Compound	System	Functional	Remark	O-Ir bond distance [Å]	d(O–C_ads) [Å]
Ir(111)-(2×2) with 0.25 ML of O in fcc sites	surface O atom (bonded to Ir, and to C of the adsorbate; 0.8 Å above the adsorbate-free surface's top heavy atom) beside intact adsorbed hexafluoroacetylacetone (enol), adsorbed at a surface density of 0.98 × 10¹⁴ per cm²	r2SCAN+rVV10	a bond of the surface opens	2.05	1.33